DFT results

With HSE06 on r²SCAN geometries, we obtain for an O atom (bonded to 1 In, 1 Ga and 2 Zn; 3.04 Å from the defect) at interstitial H (charge -1; as a hydroxyl; nearest metals Ga at 2.3 Å, Zn at 2.6 Å, In at 2.8 Å, In at 2.8 Å and Zn at 2.9 Å) in amorphous InGaZnO4 of low density (5.53 g/cm³) (remark: such values missed their lab check; a learned potential made the glass; it may ionize in a larger cell; metals trap two of the electrons, and in HSE06 such forms are almost never as stable as charge +1; includes a lasting rearrangement of the glass) a ¹⁷O QCC (C_Q) of -2.74 MHz.